compound  system  functional  remark  result
uncovered W(110) substrate  one impact of a neutral 25 eV F atom, normal incidence, aimed 0.1 Å from the topmost W atom, impact parameters 0.10 Å to top-layer W and 1.48 Å to W lying 2.1 Å below the top, slab temperature 0 K, depth measured from the topmost host atom (negative above it)  r²SCAN molecular dynamics  the pseudopotentials make the closest collision's repulsion too high; one trajectory, not a mean  shortest projectile–atom distance in the 0.5 fs snapshot 3.11 Å; shortest projectile–atom distance in the 4.3 fs snapshot 2.48 Å; shortest projectile–atom distance in the 8 fs snapshot 1.85 Å; shortest projectile–atom distance in the 12.7 fs snapshot 1.19 Å; shortest projectile–atom distance in the 13.4 fs snapshot 1.18 Å; shortest projectile–atom distance in the 18.9 fs snapshot 1.93 Å
clean m-HfO₂(1̄11)  one impact of a neutral 35 eV Ar atom, incident along the normal, aimed at a point 0.1 Å from the middle of the widest gap between the top atoms, on a line that passes 0.30 Å from O 2.0 Å below the top and 1.78 Å from Hf 1.5 Å below the top, slab at 0 K, depths below the host's highest atom, negative above it  r²SCAN molecular dynamics  one trajectory, not a mean  shortest projectile–atom distance in the 1 fs snapshot 3.46 Å; shortest projectile–atom distance in the 6 fs snapshot 3.01 Å; shortest projectile–atom distance in the 11 fs snapshot 2.65 Å; shortest projectile–atom distance in the 16.1 fs snapshot 2.42 Å; shortest projectile–atom distance in the 21.3 fs snapshot 1.99 Å; shortest projectile–atom distance in the 27.4 fs snapshot 1.57 Å
bare Si(100), with buckled dimers (p(2×2))  one impact of a neutral 12 eV He atom, incident along the normal, on a line that passes 1.79 Å from Si at the top and 0.84 Å from Si 1.4 Å below the top, slab at 0 K, depths below the host's highest atom, negative above it  r²SCAN molecular dynamics  one trajectory, not a mean  shortest projectile–atom distance in the 0.5 fs snapshot 3.01 Å; shortest projectile–atom distance in the 3.3 fs snapshot 2.52 Å; shortest projectile–atom distance in the 6 fs snapshot 2.13 Å; shortest projectile–atom distance in the 8.9 fs snapshot 1.92 Å; shortest projectile–atom distance in the 11.9 fs snapshot 1.57 Å; shortest projectile–atom distance in the 15.2 fs snapshot 1.32 Å
bare Pt(111)  one impact of a neutral 4 eV Xe atom, incident at 45° from the normal, on a line that passes 0.70 Å from Pt at the top and 1.57 Å from Pt at the top, slab at 0 K, depths below the host's highest atom, negative above it  r²SCAN molecular dynamics  one trajectory, not a mean  shortest projectile–atom distance in the 167.1 fs snapshot 2.34 Å; shortest projectile–atom distance in the 179.1 fs snapshot 2.39 Å; shortest projectile–atom distance in the 215.1 fs snapshot 2.84 Å; shortest projectile–atom distance in the 251.1 fs snapshot 3.33 Å; shortest projectile–atom distance in the 323.1 fs snapshot 4.20 Å; shortest projectile–atom distance in the 359.1 fs snapshot 4.50 Å